DFT results

crystal, system, theory, remark, "relative polar displacement (film center/bulk, along P_bulk) [%]", magnitude of the in-plane cation–anion polar displacement at the film center [angstrom], "polar displacement Δz (cation minus anion) in the central layers of the slab, toward the positive surface [angstrom]"
"substrate-free ZrO2 film with a thickness of 5 cation layers, cut parallel to the (111) plane of the polar Pca21 crystal", "polarization axis c, +3% applied biaxial strain, adsorbate-free", r²SCAN+rVV10, not checked against measurements, 67, 0.165, 0.040
a free-standing (111) film of 5 cation layers cut from polar orthorhombic (Pca21) HfO2, "polar axis c, with 2 × (OH⁻ added on the positive face and H⁺ added on the negative face) per 45 Å² cell", r²SCAN+rVV10, not checked against measurements, 197, 0.463, 0.326
unsupported (0001) nanosheet of 10 cation layers taken from the wurtzite polymorph of GaN (P6_3mc), unpassivated, r²SCAN+rVV10, not checked against measurements; the relaxation didn't fully converge, 96, 0.000, 0.614